Calculated properties

MnP-type platinum monogermanide (Pnma), at 600 K by r2SCAN (remark: metallic, and in good metals electrons carry most of the heat; by r2SCAN, their part is 33 W/(m K) at 300 K; the lattice part leaves out scattering by electrons, so may be too high) -> a-axis lattice thermal conductivity 0.95 W/(m K), lattice thermal conductivity κ_l in the b direction 1.4 W/(m K), phonon thermal conductivity parallel to c 1.2 W/(m K)
CaMn(CO3)2 (R-3), at 300 K by r²SCAN+U -> lattice heat conductivity 4.7 W/(m K), isotopically pure lattice thermal conductivity 4.7 W/(m K), lattice contribution to the thermal conductivity with 100 nm grains 3.7 W/(m K), thermal diffusivity of the lattice 2.0 mm²/s, volumetric specific heat at constant volume 2.34 MJ/(m³ K), anharmonic phonon line width in % of frequency (heat-capacity-weighted average) 2.5
Ba2SnSb2 (Cmc21), at 300 K by r²SCAN+rVV10 -> lattice heat conductivity 1.1 W/(m K), isotopically pure lattice thermal conductivity 1.1 W/(m K), lattice contribution to the thermal conductivity with 100 nm grains 0.86 W/(m K), thermal diffusivity of the lattice 1.1 mm²/s, volumetric specific heat at constant volume 1.07 MJ/(m³ K), anharmonic phonon line width in % of frequency (heat-capacity-weighted average) 2.1
ordered Mg0.5Zn0.5Se (Pmn2_1), at 600 K by r²SCAN+rVV10 -> lattice heat conductivity 5.6 W/(m K), isotopically pure lattice thermal conductivity 5.7 W/(m K), lattice contribution to the thermal conductivity with 100 nm grains 3.5 W/(m K), thermal diffusivity of the lattice 3.3 mm²/s, volumetric specific heat at constant volume 1.68 MJ/(m³ K), anharmonic phonon line width in % of frequency (heat-capacity-weighted average) 2.5
BiInTeO6 (P-31c), at 600 K by r2SCAN -> lattice heat conductivity 2.2 W/(m K), isotopically pure lattice thermal conductivity 2.2 W/(m K), lattice contribution to the thermal conductivity with 100 nm grains 1.9 W/(m K), thermal diffusivity of the lattice 0.80 mm²/s, volumetric specific heat at constant volume 2.79 MJ/(m³ K), anharmonic phonon line width in % of frequency (heat-capacity-weighted average) 3.8
PdSnS (P2_13), at 600 K by r2SCAN -> lattice heat conductivity 5.7 W/(m K), isotopically pure lattice thermal conductivity 5.7 W/(m K), lattice contribution to the thermal conductivity with 100 nm grains 3.3 W/(m K), thermal diffusivity of the lattice 2.7 mm²/s, volumetric specific heat at constant volume 2.08 MJ/(m³ K), anharmonic phonon line width in % of frequency (heat-capacity-weighted average) 1.5
Sr2MnN3 (P-1), at 600 K by r2SCAN -> a-axis lattice thermal conductivity 1.4 W/(m K), lattice thermal conductivity κ_l in the b direction 2.0 W/(m K), phonon thermal conductivity parallel to c 2.1 W/(m K)
zircon-type dysprosium vanadate, at 600 K by r2SCAN -> lattice heat conductivity 4.2 W/(m K), isotopically pure lattice thermal conductivity 4.2 W/(m K), lattice contribution to the thermal conductivity with 100 nm grains 3.4 W/(m K), thermal diffusivity of the lattice 1.5 mm²/s, volumetric specific heat at constant volume 2.84 MJ/(m³ K), anharmonic phonon line width in % of frequency (heat-capacity-weighted average) 4.4
Cu2CdSiTe2Se2 (Fmm2), at 300 K by r²SCAN+rVV10 -> lattice heat conductivity 3.2 W/(m K), isotopically pure lattice thermal conductivity 3.3 W/(m K), lattice contribution to the thermal conductivity with 100 nm grains 1.7 W/(m K), thermal diffusivity of the lattice 2.0 mm²/s, volumetric specific heat at constant volume 1.58 MJ/(m³ K), anharmonic phonon line width in % of frequency (heat-capacity-weighted average) 2.8
YScO2(O2) (Cm), at 600 K by r2SCAN -> lattice heat conductivity 5.8 W/(m K), isotopically pure lattice thermal conductivity 5.8 W/(m K), lattice contribution to the thermal conductivity with 100 nm grains 4.6 W/(m K), thermal diffusivity of the lattice 1.8 mm²/s, volumetric specific heat at constant volume 3.27 MJ/(m³ K), anharmonic phonon line width in % of frequency (heat-capacity-weighted average) 3.8
AgCd2AlO4 (I-42m), at 300 K by r2SCAN -> a-axis lattice thermal conductivity 1.2 W/(m K), lattice thermal conductivity κ_l in the b direction 1.2 W/(m K), phonon thermal conductivity parallel to c 1.1 W/(m K)
CaCuGeO4·H2O (P2_1/c), at 300 K by r2SCAN -> a-axis lattice thermal conductivity 5.1 W/(m K), lattice thermal conductivity κ_l in the b direction 5.1 W/(m K), phonon thermal conductivity parallel to c 4.9 W/(m K)
ordered Ba0.75Sr0.25F2 (I4/mmm), at 300 K by r2SCAN -> lattice heat conductivity 4.9 W/(m K), isotopically pure lattice thermal conductivity 5.0 W/(m K), lattice contribution to the thermal conductivity with 100 nm grains 3.1 W/(m K), thermal diffusivity of the lattice 2.4 mm²/s, volumetric specific heat at constant volume 2.03 MJ/(m³ K), anharmonic phonon line width in % of frequency (heat-capacity-weighted average) 2.8
Cu2ZnSnTe2Se2 (C2), at 300 K by r²SCAN+rVV10 -> a-axis lattice thermal conductivity 6.8 W/(m K), lattice thermal conductivity κ_l in the b direction 7.1 W/(m K), phonon thermal conductivity parallel to c 7.2 W/(m K)
TiMnRhGe (F-43m), at 300 K by r2SCAN -> lattice heat conductivity 18 W/(m K), isotopically pure lattice thermal conductivity 19 W/(m K), lattice contribution to the thermal conductivity with 100 nm grains 12 W/(m K), thermal diffusivity of the lattice 6.1 mm²/s, volumetric specific heat at constant volume 2.87 MJ/(m³ K), anharmonic phonon line width in % of frequency (heat-capacity-weighted average) 0.34
Ca3SeS2 (P-3m1), at 600 K by r2SCAN -> a-axis lattice thermal conductivity 5.0 W/(m K), lattice thermal conductivity κ_l in the b direction 5.0 W/(m K), phonon thermal conductivity parallel to c 4.2 W/(m K)